rock-salt LaSe (Fm-3m), at 1.5 GPa
functional: DFT-PBEsol
density of states N(E) averaged over approximately E_F ± 0.2 eV: 0.570 states/eV per atom
Fermi velocity averaged over the Fermi surface: 7.156 10⁵ m/s

In6Se5S, ultrathin sheet, -1% uniaxial strain along a shortest lattice vector
functional: PBE+D3(BJ)
remark: doubtful
ionization potential (IP): 5.82 eV

trigonal V2C (P-3m1)
functional: DFT-PBE
density of states N(E) averaged over approximately E_F ± 0.2 eV: 0.523 states/eV per atom
Fermi velocity averaged over the Fermi surface: 1.957 10⁵ m/s
orientationally averaged ρλ figure of merit: 25.34 10⁻¹⁶ Ω m²
product of resistivity and electron mean free path in the ab plane: 25.94 10⁻¹⁶ Ω m²

Mg4TiSnO8 (P2/m)
functional: DFT-HSE06
calculated smallest valence-to-conduction band gap at the same k-point: 4.507 eV

monoclinic PbLa2ZrO6 (P2_1/c)
functional: DFT-PBE
direction-averaged hole mass m_h (harmonic mean): 1.681 m_e

RhCo4Ni (P3m1)
functional: DFT-PBEsol
enthalpy of formation: 0.07 eV atom⁻¹

Cd7ZnTe8 (P3m1)
functional: PET-OMat-S (machine-learned potential)
elastic tensor component C44: 11.72 GPa
ν (Hill average): 0.329
longitudinal sound velocity v_l (polycrystalline): 3.085 km/s
transverse acoustic velocity v_T in polycrystalline form: 1.559 km/s
θ_D from elastic constants: 158.3 K

alpha-Na2MoO4, +1% biaxial strain in the (001) plane
functional: DFT (LDA)
calculated smallest valence-to-conduction band gap at the same k-point: 4.367 eV
measured: unstrained Na2MoO4 (Fd-3m): optical gap = 4.57 eV (absorption edge from [F(R)hv]^2 plot, UV-Vis diffuse reflectance)